Calculated properties

TiVB₂ (space group No. 12), (4,4) superlattice by r2SCAN -> mean distance from V to its 7 nearest neighbours 2.304 Å, mean distance from Ti to its 7 nearest neighbours 2.331 Å
Sc₂SbS (space group No. 166) by HSE12s -> volume 21.1 Å³ per atom
Fe3CoPt2 (space group P2/m) by PBEsol -> density 13.55 g/cm³, mean distance to the nearest neighbour 2.472 Å, lattice constant a 4.395 Å, lattice constant b 2.707 Å, lattice constant c 6.397 Å, β of the conventional cell 96.83 °
SrCaTi₂O₆ (space group No. 123), (2,2) superlattice by HSE06 -> density 4.569 g/cm³, mean distance to the nearest neighbour 2.089 Å, lattice constant a 3.872 Å, lattice constant c 15.49 Å, mean distance from Sr to its 12 nearest neighbours 2.753 Å, mean distance from Ca to its 12 nearest neighbours 2.723 Å
Mg₄PdPtCu₆ (space group No. 166), (1,1) superlattice by EAM (force field) (remark: doubtful: it relaxed to a cell whose proportions differ from the given one's by over 8%) -> volume 15.6 Å³ per atom
TiAu5 (space group Cmmm) by PBEsol -> formation energy -0.18 eV per atom
Mo₂NiPt (space group No. 10), (2,2) superlattice by HSE06 -> formation energy -0.10 eV per atom
Fe₄Ti₂SiGe (space group No. 123), (1,1) superlattice by RPA@r2SCAN -> formation energy -0.49 eV per atom